{"formula": "BN", "sg": "P63mc, hexagonal", "case": "hexagonal wurtzite, shear plane (10-10), shear direction [-12-10], cell otherwise free to deform", "xc": "r2SCAN", "relative volume change at 21% shear strain [%]": 2.3, "relative volume change at 22.8% shear strain [%]": 3.0, "relative volume change at 23.6% shear strain [%]": 3.7}
{"formula": "TaN(100) (cubic, clean, distorted)", "case": "C atom (bonded to H, 2 C and Zr; one of 5 alike) of intact adsorbed ZrCp(NMe2)3, at a coverage of 0.65/nm²", "xc": "RPBE ΔSCF on r2SCAN+rVV10 geometries", "remark": "its lab check passed, but had no case like this; the thin slab distorts; the surface is metastable, as it has a lower form; the slab is probably too thin, so it may be 0.4 eV off; the hole is probably overscreened in this small cell; a charge-transfer final state, so the main line may lie higher", "C 1s core-level binding energy (CLBE, Fermi-level reference, aligned to one measured peak) [eV]": 285.28}
{"formula": "a-GaZnO (Ga:Zn = 2:1)", "case": "O atom (neighbours Ga at 1.84 Å (which has 4 O), Ga at 1.88 Å (4 O), Ga at 1.92 Å (5 O); 1.85 Å from the defect) at an O vacancy (charge +2; the missing O was bonded to 2 Ga and 1 Zn; nearest metals Ga at 1.9 Å, Ga at 2.2 Å, Zn at 2.5 Å, Ga at 3.4 Å and Ga at 3.5 Å), 1 eV line broadening, absolute energy scale set by the measured peak of ZnO", "xc": "r2SCAN with a full core hole", "remark": "such values missed their lab check; a learned potential made the glass", "onset energy of the oxygen K-edge NEXAFS spectrum at the 0.25 Mb level [eV]": 533.19, "O K-edge XAS centroid (528–548 eV) [eV]": 538.88, "O K-edge XANES peak energy (peak 1 of 2) [eV]": 535.2, "hν at the 2nd of 2 O K-edge absorption maxima [eV]": 545.9}
{"formula": "bare hexagonal La2O3(0001)", "case": "ordered monolayer of the thiol C4H10S (R-SH → RS* + H*, R = butyl, H* on a surface anion), 2.99 molecules per nm², 2 per cell", "xc": "BEEF-vdW on rev-vdW-DF2 geometries", "remark": "not checked against measurements; includes a rearrangement of the surface", "reaction energy per molecule relative to the uncoated surface and gas-phase molecules (negative = favorable) [eV]": -1.07}
{"formula": "CH2CH2I adsorbed on Rh(111) precovered with 9.9 CO per nm²", "case": "1.01 nm² cell", "xc": "RPBE//rev-vdW-DF2", "remark": "the same calculation in rev-vdW-DF2 missed its lab check on clean surfaces", "E_form (ref. CH4(g), HI(g), H2(g)) [eV]": 3.92}
{"formula": "interstitial H in a non-crystalline In-Ga-Sn mixed oxide (In:Ga:Sn = 4:1:1 by moles of metal)", "case": "mean for oxygen sites bound to 3 In", "xc": "r2SCAN", "remark": "a learned potential made the glass; not checked against measurements", "energy relative to the mean O site, charge state +1 [eV]": -0.32}
{"formula": "neutral complex [Pt(NH3)2(OH)4] in water", "case": "singlet with an octahedral ligand arrangement", "xc": "B3LYP-D4/C-PCM with 12 explicit outer waters", "⟨r(Pt–NH₃)⟩ [angstrom]": 2.064, "average Pt–O(hydroxide) bond length [angstrom]": 2.025, "number of solute–outer water hydrogen bonds with the solute as donor": 8, "number of H-bonds accepted from outer-shell waters": 8}
{"formula": "α-cristobalite SiO2(101) with 4.9 single silanols per nm²", "case": "band of the antisymmetric N-C stretch of CH3 bonded to N (2 modes per cell) at the reacting site after the step Al-O-H* + Hf(NMe2)4 → Al-O-Hf(NMe2)3* + HNMe2 (earlier: AlMe3 monomer binds at O-H and loses Me as CH4, then H2O replaces the grafted group's Me with OH, releasing CH4 (twice)), 1.6 nm² cell", "xc": "r2SCAN+rVV10", "remark": "the product may have lower forms", "average length of the stretching bonds [angstrom]": 1.450, "interatomic force constant along the bond axis, from the Cartesian Hessian [eV/Å²]": 20.5}
{"formula": "monoclinic HfO2", "sg": "P21/c, monoclinic", "case": "C_O–V_O pair, on O bonded to 4 Hf at 2.20 Å on average and O bonded to 3 Hf at 2.08 Å on average, magnetization 0 μB per cell at charge 0 and 1 μB per cell at charge -1", "xc": "HISS", "remark": "such barriers missed their lab check, and real ones can be far lower", "classical barrier to electron trapping by the defect in charge state 0, from configuration-coordinate curves [eV]": 0.02, "Marcus barrier for electron capture in charge state 0 [eV]": 0.01}
{"formula": "reactant complex of the gas-phase oxidative addition IrCp + H2O → IrHCp(OH)", "case": "S = 1", "xc": "PBE0-D3(BJ)//ωB97X-D3(BJ)", "remark": "not checked against measurements; strong spin-orbit coupling is left out", "298 K enthalpy referenced to the isolated reactants [kJ/mol]": -91.8}
{"formula": "GaN", "case": "Cd_Ga–P_N pair, minimum-energy configuration at every charge state", "xc": "DD-r2SCAN", "remark": "the pair may not be bound; its two charges lie on unlike sites or axes; not checked against measurements", "(1-/0) defect level above the top of the valence band [eV]": 1.58, "pressure dependence of the (0/-1) level above EV, d(ET − EV)/dP [meV/GPa]": 8, "pressure dependence of the (0/-1) level depth below EC, d(EC − ET)/dP [meV/GPa]": 30}
{"formula": "baddeleyite (ZrO2)", "case": "Cl_O–Nb_Zr pair, charge +1, spin 1/2, on the O site with 3 Zr at a mean 2.09 Å, about C1 symmetry, nucleus: Nb with 6 O at 2.03 to 2.20 Å and 1 Cl at 2.37 Å, part of the defect and with the most spin", "xc": "r2SCAN on HSE06 geometries", "remark": "not checked against measurements", "⁹³Nb quadrupole coupling constant e²Qq/h [MHz]": 67.8}
{"formula": "a regular Ge-Ge bond near the interface of nitrided GeO2 on Ge(001)", "case": "1.1 Å into the Ge from interface 2", "xc": "HISS", "remark": "one site in one model; a metastable level in HSE06; its rebonding leaves an atom further out short of a bond; the same calculation in HSE06 missed its lab check", "ε(+2/+1) − E_VBM, Ge [eV]": 0.20}
{"formula": "bare (001) surface of C54-TiSi2", "case": "C atom (in CF; bonded to F, and to 2 Si and 2 Ti of the surface) of reacted CF2 (split into CF (on Si and Ti) and F (on Ti)), at a coverage of 0.64/nm²", "xc": "RPBE ΔSCF on r2SCAN+rVV10 geometries", "remark": "not checked against measurements; the thin slab distorts; the surface is metastable, as it has a lower form; other products may be lower", "shift in C 1s core ionisation energy (binding energy plus adsorbate-free surface work function) relative to carbon attached to 2 F in CF2 gas [eV]": -9.48}
{"formula": "amorphous Ga2O3", "case": "H atom (neighbours Ga at 1.54 Å (which has 3 O); nearest O at 2.45 and 2.63 Å) at an O vacancy holding one H (charge -1; as H on metal; the missing O was bonded to 3 Ga; nearest metals Ga at 1.7 Å, Ga at 1.9 Å, Ga at 2.1 Å, Ga at 3.1 Å and Ga at 3.3 Å)", "xc": "r2SCAN", "remark": "such values missed their lab check, which had only other elements; a learned potential made the glass; metals trap two of the electrons; includes a lasting rearrangement of the glass", "²H NMR quadrupolar coupling parameter C_Q [MHz]": 0.082, "EFG asymmetry parameter η": 0.10}
{"formula": "reaction HCOOH* → HCO* + OH* on Ru(0001) precovered with 1.3 hfac per nm²", "case": "1.59 nm² cell, hfac: hexafluoroacetylacetonate", "xc": "harmonic transition-state theory on optB88-vdW//rev-vdW-DF2", "remark": "the same calculation in rev-vdW-DF2 missed its lab check on clean surfaces' barriers; any barrier to entering the layer is left out", "log10 γ (reaction probability per gas-phase collision with the surface, no blocking by the layer, 300 °C)": 0.0}
{"formula": "the reaction AlH(CH3)2* → AlH(CH3)* + CH3* on Al/Ni-terminated NiAl(110) precovered with 1.2 iPr-dad per nm²", "case": "1.64 nm² cell, iPr-dad: 1,4-diisopropyl-1,4-diazabutadiene", "xc": "rev-vdW-DF2", "remark": "this method missed its lab check on clean surfaces' barriers; the clean surface's cell may differ in width", "ETS(covered) − ETS(clean), both relative to the gas phase [eV]": 0.11}
{"formula": "HfC", "sg": "Fm-3m, cubic", "case": "point defect F_i, F_C plus the kicked-out C atom, p_F2 = 1 bar, competing compounds not considered", "xc": "r2SCAN+rVV10 on rescaled r2SCAN geometries", "remark": "not checked against measurements", "log10 of the equilibrium concentration of dissolved F in atoms per host atom at 100 °C": -5.0, "log10 of the equilibrium concentration of dissolved F in atoms per host atom at 400 °C": -4.1, "log10 of the equilibrium concentration of dissolved F in atoms per host atom at 800 °C": -3.7}
{"formula": "MoO2(ads) on Mo(321)", "case": "surface cell area 1.11 nm²", "xc": "r2SCAN+rVV10//rev-vdW-DF2", "remark": "not checked against measurements", "average adsorption energy per adsorbate at a coverage of 0.9 nm⁻² (negative if bound) [eV]": -8.03, "average adsorption energy per adsorbate at a coverage of 2.7 nm⁻² (negative if bound) [eV]": -8.25, "average adsorption energy per adsorbate at a coverage of 3.6 nm⁻² (negative if bound) [eV]": -8.14, "average adsorption energy per adsorbate at a coverage of 4.5 nm⁻² (negative if bound) [eV]": -7.97, "average adsorption energy per adsorbate at a coverage of 5.4 nm⁻² (negative if bound) [eV]": -7.84, "average adsorption energy per adsorbate at a coverage of 8.1 nm⁻² (negative if bound) [eV]": -6.97}
{"formula": "TS1 for Al-As hydrolysis of Al(OH)2(H2O)-AsH2 (AlAs cluster model) in water", "case": "3 further explicit waters, in pure water, hydrolysis; at this point: Al-As breaks", "xc": "B3LYP-D4/C-PCM", "Al–As_LG distance (LG: leaving group) [angstrom]": 3.323, "modulus of the imaginary frequency ωi [cm-1]": 126}
{"formula": "hydroxylated wurtzite ZnO(10-10) with 3.0 terminal OH, 3.0 bridging OH and 3.0 H2O per nm²", "case": "Cl atom (in BCl2; bonded to B; accepting an H bond from O; one of 2 alike) of the adsorbed product of the step O-H* + BCl3 → O-BCl2* + HCl, at a coverage of 0.75/nm²", "xc": "HSE06 ΔSCF on r2SCAN+rVV10 geometries", "remark": "its lab check passed, but had no case like this; the product may have lower forms", "EB(Cl 2p3/2) (adsorbate-free surface E_vac = 0, calibrated to one experimental line) [eV]": 203.75}
{"formula": "InP", "sg": "F-43m, cubic", "case": "Cu_i at the 90° P-core Shockley partial, Burgers vector 1/6⟨112⟩, line along ⟨110⟩, glide plane (111), core structure: glide set, with the double-period reconstruction, one defect per 16.7 Å of line", "xc": "r2SCAN", "remark": "this method missed its lab check in Si; includes the potential of a charged line, which depends on the cell", "defect–dislocation interaction energy at EF = Eg/2 above the VBM, attraction counted as positive, charge -1 at the core and +1 in bulk [eV]": 0.50, "dislocation binding energy of the defect with charge +1, positive if attractive [eV]": 0.09}
{"formula": "non-crystalline In–Ga–Zn oxide with [In]:[Ga]:[Zn] = 3:1:1", "case": "O atom (neighbours In at 2.03 Å (which has 5 O), In at 2.04 Å (5 O), In at 2.16 Å (6 O); 3.88 Å from the defect) at an O vacancy (charge 0; the missing O was bonded to 1 In and 2 Ga; nearest metals In at 1.4 Å, Ga at 1.8 Å, Ga at 2.3 Å, In at 3.5 Å and In at 3.5 Å)", "xc": "r2SCAN", "remark": "such values missed their lab check; a learned potential made the glass; it may ionize in a larger cell", "C_Q (e²qQ/h) of ¹⁷O [MHz]": 5.80, "EFG asymmetry parameter η": 0.11}
{"formula": "IrSi", "sg": "Pnma, orthorhombic", "case": "point defect Y_Si", "xc": "RPBE on r2SCAN geometries", "remark": "not checked against measurements", "solution energy of Y relative to bulk Y and bulk Si [eV]": 1.65}